Simulation summary

We ran r2SCAN ΔSCF on r2SCAN+rVV10 geometries on a C atom (in a molecule with no bond to the surface; bonded to O and 2 C; one of 2 alike) of intact adsorbed acetylacetone (enol) on α-cristobalite SiO₂(101) with 4.9 Q³ silanols/nm² (surface coverage 0.61 nm⁻²) (remark: its lab check passed, but had no case like this) and found that its core-level C 1s binding energy (from the vacuum level of the adsorbate-free surface, calibrated to one measured line) is 293.19 eV.